Computed values

[r2SCAN meta-GGA] NaTl2InF6 [Fm-3m]: 5p orbital population per In atom (occupied states) = 0.6, indium 5p band centre (filled states only, valence band top at zero) = -3.39 eV, 2p orbital population per F atom (occupied states) = 5.7, fluorine 2p band centre (filled states only, valence band top at zero) = -2.07 eV
[r2SCAN meta-GGA] tetragonal Mn₅Si [P4/mmm]: reflectance dip wavelength = 390 nm, reflectance at the dip = 45 %
[r2SCAN+rVV10] monoclinic Sr₂CeNpAs₄ [P2/m]: minimum neptunium–arsenic bond distance d_min = 2.90 Å, minimum cerium–arsenic bond distance d_min = 2.93 Å, minimum strontium–arsenic bond distance d_min = 3.16 Å
[r2SCAN+rVV10] RbAg2TaS4 [Ama2]: sulfur 3p band centre (filled states only, valence band top at zero) = -2.66 eV
[r2SCAN+rVV10] K2GaCl4F [P4/mmm]: m_h (∥ ab) = 1.1 m_e, hole effective mass along the c axis = 10 m_e
[r2SCAN+rVV10] K2AgSb [Cmcm]: elastic constant C11 = 42.1 GPa, elastic constant C12 = 9.5 GPa, elastic constant C13 = 6.8 GPa, elastic constant C22 = 39.7 GPa, elastic constant C23 = 20.5 GPa, elastic constant C33 = 35.6 GPa
[r2SCAN meta-GGA] tetragonal YSc₅Zn₄ [P4/mmm]: ε″ (interband, 0.5 eV) = 78, ε″ (interband, 0.75 eV) = 24, ε″ (interband, 1 eV) = 18, ε″ (interband, 1.25 eV) = 19, ε″ (interband, 1.5 eV) = 18, ε″ (interband, 2 eV) = 14
[r2SCAN+rVV10] monoclinic Tl₃PaPu₂S₆ [C2/m]: 6d orbital population per Pu atom (occupied states) = 1.9, 5f orbital population per Pu atom (occupied states) = 5.5, DOS-weighted average of E − E_F over occupied Pu 5f states = -0.90 eV, 3p orbital population per S atom (occupied states) = 4.5, DOS-weighted average of E − E_F over occupied S 3p states = -3.93 eV
[r2SCAN meta-GGA] hexagonal YAuAl [P6̄2m]: K_0 = 101 GPa
[r2SCAN meta-GGA] orthorhombic Y₆GaAl₂ [Immm]: mean Bader charge on yttrium atoms = 1.08 e, mean Bader charge on gallium atoms = -2.42 e, mean Bader charge on aluminum atoms = -2.04 e
[r2SCAN meta-GGA] Th2Zn17-type Sm₂Zn₁₇: plasma frequency = 4.30 eV, v_F,rms = 7.48 ×10⁵ m/s, λ × ρ_0 = 20.5 ×10⁻¹⁶ Ω m², minimum plasma frequency = 4.23 eV, Drude plasma energy (maximum over directions) = 4.44 eV, ρ_0λ along the best axis = 19.8 ×10⁻¹⁶ Ω m²
[r2SCAN meta-GGA] tetragonal ZrTaRu₂ [P4/mmm]: colour parameter L* = 76, colour parameter a* = -1, CIELAB b* = -2, chroma in the CIE L*a*b* colour space = 3
[r2SCAN meta-GGA] cubic Mg₇TiH₁₆ [Fm3̄m]: mean Mg Bader volume = 5.4 Å^3, mean Ti Bader volume = 11.1 Å^3, mean H Bader volume = 9.7 Å^3
[r2SCAN meta-GGA] klockmannite CuSe [P63/mmc]: width of the photon-energy range with hyperbolic dispersion = 0.24 eV, mean imaginary part of the interband dielectric function from 800 to 2500 nm = 5.9
[r2SCAN meta-GGA] Zr32C31 [Pm-3m]: minimum zirconium–carbon bond distance d_min = 2.27 Å
[r2SCAN meta-GGA] trigonal Cs₃Ca₂PbF₉ [P3̄m1]: m_e* in the ab plane = 1.3 m_e, electron effective mass along c = 0.95 m_e